We ran r²SCAN+rVV10 on ZrNbCN (space group No. 25) and found that its density of electronic states g(E) within roughly 0.4 eV on either side of the Fermi level is 0.315 states/eV per atom.